Calculated properties

Crystal	Space group	System	Functional	Remark	Result
ordered Mg0.5Zn0.5Te	P-4m2	-1.5% (001) biaxial strain	DFT (PBEsol)	-	static relative permittivity 9.6
MoSnSSe3	P3m1	at p = 1.5 GPa	r2SCAN+rVV10	-	D(E) averaged from about 0.2 eV below to about 0.2 eV above EF 0.256 states/eV per atom
MgHgSn2P4	I-4	-	MGGAC	-	orientationally averaged effective hole mass (harmonic average) 0.368 m_0
Bi2VSbO8	I-4	at p = 5 GPa	HSE06 hybrid DFT	-	calculated direct band gap 3.606 eV
sodium tetraiodoaluminate (NaAlI4)	I-4	-	PET-OMat-S (machine-learned potential)	-	lowest optical phonon frequency at Γ (imaginary shown as negative) 22.74 cm^-1
chalcopyrite CuGaTe2	I-42d	-3% uniaxial strain along [110]	HSE06 hybrid DFT	without LO-TO splitting	highest-frequency Γ mode without LO–TO splitting 214 cm^-1
HfPdCuSi2	I-4m2	-	BEEF-vdW	-	atomic volume 15.1 A^3/atom
WFeCoSi	F-43m	-	BEEF-vdW	-	θD from elastic constants 382.6 K
AuCuInGaTe2Se2	P1	-	r2SCAN meta-GGA	doubtful: the gap is so narrow that the bands may be inverted	orientationally averaged effective hole mass (harmonic average) 0.133 m_0
Ti3Mo2	R-3m	+2% (0001) biaxial strain	HSE06 hybrid DFT	-	D(E) averaged from about 0.2 eV below to about 0.2 eV above EF 0.785 states/eV per atom; E_strained − E_unstrained 13.66 meV/atom; mean in-plane stress σ∥ (positive = tensile) 6.175 GPa
FeCo2Rh	I-4m2	at 4 GPa	rev-vdW-DF2	-	calculated bandgap energy 0.00 eV
ZrVN2	Pmma	-	r2SCAN+D3(BJ)	-	total magnetic moment per atom 0.30 μB per atom